According to DD-PBE0 on HSE06 geometries, a Si self-interstitial in beta-Si$_{3}$N$_{4}$ (charge +3, spin 1/2, about Cs symmetry, nucleus: N with 3 Si at 1.74 Å, 3.36 Å from the atom with the most spin) has a ¹⁴N isotropic hyperfine coupling constant of 2.86 MHz, a ¹⁴N dipolar HFCC A$_{dip}$ (A∥ = A$_{iso}$ + 2A_dip) of 1.80 MHz, a ¹⁴N nuclear quadrupole coupling constant of -2.15 MHz and a spin density integrated over the atom's Voronoi cell of 0.038 electrons.

At the HSE level, interstitial N in a stack of monoclinic HfO2(010) between Mo(110) electrodes with 5.6 more O per nm² (1.2 Å from the electrode's outer plane at interface 1, 9.4×10¹³ per cm²) (remark: one site in one model; includes another atom's leaving its site) shows a defect-induced gain in Bader electrons of the electrode of -1.33 and a Bader effective charge of the N atom (negative = electrons gained) of -1.50 e.

At the r²SCAN+rVV10//rev-vdW-DF2 level, the reaction Ru(CH3NC(CH3)NCH2)(Me-amd)* → Ru(Me-amd)* + CH3NC(CH3)NCH2* on Ru(10-11) (Me-amd: N,N'-dimethylacetamidinate) (remark: this method puts whole depositions too far uphill) shows a reaction energy at infinite separation of the adsorbed species of 0.06 eV.

According to PBEsol on HSE06 geometries, interstitial H (charge -1; 8.9 Å into the Si from the interface; nearest its centre are H at 0.0 Å, Si at 1.7 Å and Si at 2.4 Å) in a stack of SiO2 on Si(001) (model 3) (remark: atoms' shifts narrowly missed their lab check; one small model of the interface) has a change in Si 2p binding energy on introducing the defect (initial-state model, 2-atom average at 2.9 Å from the defect centre) of -0.27 eV, a defect-induced initial-state ΔE$_{B}$(Si 2p) for one atom at a distance of 4.2 Å from the defect center of -0.48 eV, a change in Si 2p binding energy on introducing the defect (initial-state model, 2-atom average at 4.3 Å from the defect centre) of -0.26 eV and a change in Si 2p binding energy on introducing the defect (initial-state model, 3-atom average at 4.4 Å from the defect centre) of -0.27 eV.

At the RPBE + defect scattering theory level, Cl in an interstitial position in trigonal Pt$_{2}$Al$_{3}$ (space group P$\bar{3}$m1) (remark: not checked against measurements; a host atom left its site as it relaxed; spin-orbit coupling would change it) shows a Tr(Δρ$_{0}$)/(3c) (c → 0) of 40.9 μΩ cm per at.%.

According to optB88-vdW//r²SCAN+rVV10, the reaction Hf(MeCp)2Me(OMe) → C14H19HfO* + H* (by C-H scission; Hf(MeCp)2Me(OMe) = methoxo(methyl)bis(methylcyclopentadienyl)hafnium) at a full inhibitor layer of ethanol (bound by EtOH → C2H5O* + ½ H2; 6.7 per nm²), less one molecule per cell, on bare W(110) (1.48 nm² cell) (remark: not checked against measurements; a product has no bond to the surface, and might desorb; the reference layer relaxed to a lower form) has an energy of the adsorbed products relative to the separated reactants of 0.39 eV.

At the HSE level, C-substituted HfO$_{2}$ with the tetragonal P42/nmc structure and an C cation fraction of 3.12% (stress-free, one quasi-random Hf31CO64 cell) (remark: not checked against measurements; the tetragonal cell is distorted, and is tetragonal only on average) shows a theoretical band gap E$_{g}$ (counting any defect levels) of 6.15 eV.

According to r²SCAN+rVV10, Zn-Ti co-doped wurtzite AlN with 16.7% Zn and 16.7% Ti on the cation sites ((0001) film at -3% biaxial strain, one quasi-random Al32Zn8Ti8N48 cell) (remark: not checked against measurements) has a cell length a of 3.069 Å and a c lattice parameter of 5.145 Å.